a-InGaZnO₄ cooled at a rate of 3 × 10¹² K/s, O atom (bonded to 3 In and 1 Ga; 3.22 Å from the defect) at interstitial H (charge +1; as a hydroxyl; nearest metals Zn at 2.4 Å, Zn at 2.5 Å, In at 2.6 Å, In at 2.8 Å and Ga at 3.3 Å) | DFT-r2SCAN (remark: such values missed their lab check; a learned potential made the glass) | ¹⁷O quadrupole coupling C_Q (eQV_zz/h): 2.18 MHz | EFG tensor asymmetry: 0.64